| compound | space group | method | bulk modulus [GPa] |
|---|---|---|---|
| KLiSe | P-6m2 | WC | 24 |
| Rh2RuCuSc8 | I4/mmm, #139 | PET-MAD-S 1.6 (machine-learned potential) | 77 |